Computed values

- NbRhSb [F-43m], (110) surface, 10.9 Å film: PBEsol work function 4.3 eV
- La3RhIn4 [Im-3m]: LDA+SOC density of states within about 0.4 eV of the Fermi level 1.119 states/eV per atom
- dititanium carbide [I4_1/amd], O at the C position, 1-in-8 replacement: LDA (remark: doubtful: it includes the strain energy of another functional's geometry) substitution energy -4.2 eV
- Hf2Ge [I4/mcm]: LDA density of states within about 0.4 eV of the Fermi level 0.459 states/eV per atom
- Pt9ZnIn2 [P4/mmm], Ag at the In position, 1-in-4 replacement: HSE06 density of states within about 0.4 eV of the Fermi level 0.624 states/eV per atom
- (10-10) Ta5Mo surface [P-3m1], 4.0 Å thin film: LDA work function 3.8 eV
- SnHfSi2O7 [C2]: GW (G₀W₀@PBEsol) calculated widest gap near the Fermi level 4.598 eV, calculated gap between filled and empty levels 4.598 eV
- Ge9C [R3m]: GFN1-xTB (tight binding) density of states within about 0.4 eV of the Fermi level 0.132 states/eV per atom
- (10-10) KCoCl3 surface [P6_3/mmc], 5.9 Å thin film: HSE06 net moment 0.6 μB per atom
- Ga2Al2As3Sb [Cmm2], Si at the As position (site 1 of 2), 1-in-12 replacement: WC (remark: doubtful: it includes the strain energy of another functional's geometry) substitution energy 1.5 eV
- Cs2CeCl6 [P-3m1], (0001) surface, 12.0 Å film: HSE06 calculated band gap 3.5 eV
- Ba3MoO6 [R-3]: PBEsol energy of formation -2.7 eV per atom
- Hf5Zr2N7 [I4/mmm], C at the N position (site 2 of 4), dopant: C, 7.14%: r2SCAN lattice constant a 3.217 Å, lattice constant c 31.89 Å, mean distance from the doped site to its 6 nearest neighbours 2.266 Å, change in volume per atom 0.573 %
- 8H-SiC [P63mc], Cl substituting for C (site 3 of 4), 12.5% Cl: r2SCAN calculated gap between filled and empty levels 0.000 eV
- (100) Ag2Sn surface [I4/mmm], 9.1 Å thin film: PBEsol+D3 work function 4.2 eV
- Sr3SnGe2F18 [R32]: HSE06 calculated band gap 8.3 eV
- (001) Sc3Se2S surface [Immm], 17.1 Å thin film: HISS work function 3.0 eV
- BaFe2C2 [I4/mmm], neutral Fe interstitial, 25-atom cell, from the pure elements: MACE-MPA-0 (machine-learned potential) defect formation energy 2.9 eV
- Fe2Ga2S5 [P63/mmc], sheet, 1 layer: LDA (remark: not the ground state) net moment 0.8 μB per atom
- MoNi9Al2 [P4/mmm]: LDA (remark: doubtful: it includes the strain energy of another functional's geometry) energy of formation -0.4 eV per atom
- Ni3AuInBi [P3m1]: r2SCAN density of states within about 0.4 eV of the Fermi level 0.541 states/eV per atom
- (110) Sc2RuBi surface [P4/mmm], 9.2 Å thin film: HSE06 calculated band gap 0.0 eV
- (010) La3Pt4Ge2 surface [C2/m], 8.6 Å thin film: vdW-DF2 calculated band gap 0.0 eV
- Rb2WClBr5 [I4mm], neutral vacancy on the W sublattice, supercell of 36 atoms: rMS-RPBEl (remark: doubtful: a missing or small moment may come from starting with too little spin, or none) density of states within about 0.4 eV of the Fermi level 0.645 states/eV per atom